Computed values

gas-phase dissociation GaH3(SMe2) → GaH2(SMe2) + H; ωB97M-V//ωB97X-D3(BJ) (remark: not checked against measurements); bond dissociation energy at 0 K: 3.49 eV
the gas-phase dissociation TiCl3(OEt) → TiCl3 + OEt; B2GP-PLYP-D3(BJ)//ωB97X-D3(BJ) (remark: not checked against measurements; a structure keeps a stray imaginary mode); bond dissociation energy at 0 K: 4.32 eV
the gas-phase dissociation InH2(NMe2) → InH2 + NMe2; CCSD(T)//ωB97X-D3(BJ) (remark: not checked against measurements); bond dissociation energy at 0 K: 2.81 eV
gas-phase dissociation dmap → (CH3)2NCH2CHCH3 + O, parent molecule: 1-dimethylamino-2-propoxyl radical; r2SCAN-D4//ωB97X-D3(BJ) (remark: not checked against measurements); bond dissociation energy at 0 K: 4.22 eV